First-principles data

CsCl-type ThTe was studied in DFT-r2SCAN, where its density ρ equals 10.36 g/cm3, its cohesive energy E_c equals 5.35 eV atom⁻¹ and its electronic density of states at the Fermi level N(E_F) equals 0.431 per eV per atom. As measured, ThTe (Pm-3m) has a density of 10.65 g/cm³ (CsCl type, X-ray density).

Within DFT-r2SCAN, tetragonal Rh2Nb3Li19Te5 (space group P4mm, No. 99) is found to have a theoretical band gap E_g of 0.00 eV.